Simulation summary

At the PBEsol on rescaled r2SCAN geometries level, oxygen trapped by the zirconium vacancy in B2 Zr1 [P6/mmm] (remark: not checked against measurements) shows a common logarithm of the vacancy content per matrix atom that puts half of the O in O–vacancy complexes at 100 °C of -27.1, a common logarithm of the vacancy content per matrix atom that puts half of the O in O–vacancy complexes at 400 °C of -15.4 and a common logarithm of the vacancy content per matrix atom that puts half of the O in O–vacancy complexes at 800 °C of -10.0.

At the r2SCAN meta-GGA level, oxygen trapped by the tantalum vacancy in N2 Ta1 Ti1 [I4₁/amd] (remark: not checked against measurements; the real crystal is probably full of vacancies, unlike this ideal one; the lone vacancy reconstructs, with one Ti atom moved from its own site to a site of Ta) shows a common logarithm of the vacancy content per matrix atom that puts half of the O in O–vacancy complexes at 100 °C of -11.2, a common logarithm of the vacancy content per matrix atom that puts half of the O in O–vacancy complexes at 400 °C of -6.4 and a common logarithm of the vacancy content per matrix atom that puts half of the O in O–vacancy complexes at 800 °C of -4.2.

According to RPBE on rescaled r2SCAN geometries, oxygen trapped by the tantalum vacancy in C1 Ta2 [P3̄m1] (remark: not checked against measurements) has a common logarithm of the vacancy content per matrix atom that puts half of the O in O–vacancy complexes at 100 °C of -21.5, a common logarithm of the vacancy content per matrix atom that puts half of the O in O–vacancy complexes at 400 °C of -12.3 and a common logarithm of the vacancy content per matrix atom that puts half of the O in O–vacancy complexes at 800 °C of -8.1.

According to PBEsol on rescaled r2SCAN geometries, oxygen trapped by the carbon vacancy in C1 Nb1 [Fm3̄m] (remark: not checked against measurements) has a common logarithm of the vacancy content per matrix atom that puts half of the O in O–vacancy complexes at 100 °C of -57.7, a common logarithm of the vacancy content per matrix atom that puts half of the O in O–vacancy complexes at 400 °C of -31.5 and a common logarithm of the vacancy content per matrix atom that puts half of the O in O–vacancy complexes at 800 °C of -19.4.